Computed values

Within MS2, a V_O[0] center (6-fold site) in Sr2RuNbO6 in I4/m, #87 (30-atom supercell, referenced to the pure elements) (remark: doubtful: it includes the strain energy of another functional's geometry) is found to have an E_f of 5.1 eV.

A V_Na[0] center in ferroelectric NaNO2 (32-atom supercell, referenced to the pure elements) was studied in r2SCAN meta-GGA, where its E_f equals 4.6 eV.

Within r2SCAN meta-GGA, a V_Cu[0] center (5-fold site) in SrCu2Sb2 in P4/nmm, #129 (30-atom supercell, referenced to the pure elements) is found to have an E_f of 0.2 eV.

Within DFT (PBEsol), a C_i[0] center in TaNb2N3 in P-6m2, #187 (24-atom supercell, referenced to the pure elements) is found to have an E_f of 5.8 eV.

Within WC, a neutral Mg vacancy (site 2 of 2) in Mg3ZnO4 in R-3m (32-atom cell, from the pure elements) (remark: doubtful: it includes the strain energy of another functional's geometry) is found to have an E_f of 8.6 eV.

A Xe_i[0] center in SnSi13 in R3, #146 (Si-rich case, periodic cell with 42 atoms) was studied in rVV10 (remark: doubtful: it includes the strain energy of another functional's geometry), where its E_f equals 7.5 eV.

Within DFT (PBEsol), a V_O[0] center (site 4 of 6) in MgCd3Zn2O6 in P3m1, #156 (36-atom supercell, referenced to the pure elements) (remark: doubtful: it includes the strain energy of another functional's geometry) is found to have an E_f of 3.6 eV.

A Cd_Mg[0] center in MgCdSe2 in R3m, #160 (28-atom supercell, referenced to the pure elements) was studied in PBE+D3 (remark: doubtful: it includes the strain energy of another functional's geometry), where its E_f equals 1.3 eV.

A S_i[0] center in β-NaS (in-plane strain: +1% biaxial, plane: (0001), cell size: 32 atoms, μ_Na at the Na-rich limit) was studied in DFT (PBE) (remark: doubtful: it includes the strain energy of another functional's geometry), where its E_f equals 2.6 eV.

Within r2SCAN+D3(BJ), an O_i[0] center in LuTiSi in P4/nmm, #129 (24-atom supercell, referenced to the pure elements) (remark: doubtful: it includes the strain energy of another functional's geometry) is found to have an E_f of -5.0 eV.

Within PET-OMat-S (machine-learned potential), a V_Al[0] center (6-fold site) in θ-Al2O3 (Al-rich case, periodic cell with 30 atoms) is found to have an E_f of 12.3 eV.

An As_Ga[0] center (site 3 of 5) in Ga5AlAs6 in P1, #1 (24-atom supercell, referenced to the pure elements) was studied in WC (remark: doubtful: it includes the strain energy of another functional's geometry), where its E_f equals 2.1 eV.

Within RPBE, an Au_Ag[0] center in AgAuO in Cmme, #67 (24-atom supercell, referenced to the pure elements) (remark: doubtful: it includes the strain energy of another functional's geometry) is found to have an E_f of 0.5 eV.

A neutral O interstitial in KInS2 in R-3m (28-atom cell, from the pure elements) was studied in DFT (PBE), where its E_f equals -1.0 eV.

A V_Nb[0] center in bcc Nb (32-atom supercell, referenced to the pure elements) was studied in MACE-MPA-0 (machine-learned potential), where its E_f equals 2.7 eV. Measurements on Nb (bcc, Im-3m) find a vacancy formation energy of 2.65 eV.

Within MACE-MPA-0 (machine-learned potential), a Ge_Te[0] center (site 2 of 2) in Ge7SeTe6 in R3, #146 (28-atom supercell, referenced to the pure elements) is found to have an E_f of 1.1 eV.